DFT results

Formula	Space group	Method	Result
SrSnB12	Fm-3m	DFT (r2SCAN)	average Sr Bader charge 1.55 e; average Sn Bader charge 1.23 e; average B Bader charge -0.23 e
YAg2Ga	P63/mmc	DFT (r2SCAN)	Y 4d PDOS at EF (states/eV/Y atom) 1.05; Ag 4d PDOS at EF (states/eV/Ag atom) 0.081; Ga 4s PDOS at EF (states/eV/Ga atom) 0.027; Ga 4p PDOS at EF (states/eV/Ga atom) 0.64
CsMg4SbP2	P4/mmm	r2SCAN+rVV10	energy separation between the two highest valence bands 0.00 eV
Hf4SnSi	P4/mcc	DFT (r2SCAN)	real part of the relative permittivity at 633 nm 3.3; optical dielectric constant (imaginary part, 633 nm) 18
LaCoAl	P21/c	DFT (r2SCAN)	real part of the relative permittivity at 633 nm 4.9; optical dielectric constant (imaginary part, 633 nm) 20
Ba4Rh3O10	P21/c	hybrid DFT (HSE06)	calculated lowest direct bandgap 1.01 eV
ZrI2	P-1	r2SCAN+rVV10	electron effective mass m* 4.10 m0
AgMn4S8	F-43m	hybrid DFT (HSE06)	calculated bandgap 0.0 eV